At the PBEsol level, Pb substituting for Ge in FeAl6Ge2 [P31m] (1 in 12) shows a substitution energy of 1.12 eV.